Calculated properties

Task: estimate the DD-PBE0 on HSE06 geometries result for germanium on the gallium site neighboring manganese on the gallium site in GaN (charge +1, spin 2, about C1 symmetry, nucleus: Ga with 4 N at 1.93 to 1.95 Å, 3.21 Å from the atom with the most spin).
Answer: ⁶⁹Ga nuclear quadrupole coupling eQV_zz/h 2.75 MHz and N↑ − N↓ in the atom's Voronoi cell 0.013 electrons